With optPBE-vdW, we obtain for the (11-20) surface of rhombohedral NbTiC in R3m (thickness t = 6.2 Å) a mean density of states in a window of roughly ±0.2 eV centred on EF of 1.051 states/eV per atom. With GGA-PBEsol, we obtain for the (110) surface of tetragonal FeHfScMg in P4mm (thickness t = 6.5 Å) (remark: doubtful) a mean density of states in a window of roughly ±0.2 eV centred on EF of 0.873 states/eV per atom. With GGA-PBEsol, we obtain for the (110) surface of tetragonal CuPd2Ta in P4/mmm (thickness t = 4.0 Å) a mean density of states in a window of roughly ±0.2 eV centred on EF of 0.957 states/eV per atom. Calculations on the (100) surface of La3PdGe3 in Imm2 (10.6 Å film) with BEEF-vdW yield a mean density of states in a window of roughly ±0.2 eV centred on EF of 0.745 states/eV per atom. Calculations on the (100) surface of orthorhombic Co2LaAsN in Cmcm (thickness t = 5.6 Å) with r2SCAN+rVV10 yield a mean density of states in a window of roughly ±0.2 eV centred on EF of 0.508 states/eV per atom, a spin polarization near the Fermi level of -12.13 % and a largest single-site spin moment (m_max) of 1.263 μB. With SCAN+rVV10, we obtain for triclinic RhCa3Sr in P-1 a mean density of states in a window of roughly ±0.2 eV centred on EF of 0.602 states/eV per atom. Calculations on tetragonal SnPtMg2 in P4/mmm with vdW-DF2 (remark: doubtful) yield a mean density of states in a window of roughly ±0.2 eV centred on EF of 0.368 states/eV per atom. With GGA-PBEsol, we obtain for the (111) surface of cubic La6CSb2 in Fm-3m (thickness t = 17.3 Å) a mean density of states in a window of roughly ±0.2 eV centred on EF of 1.271 states/eV per atom.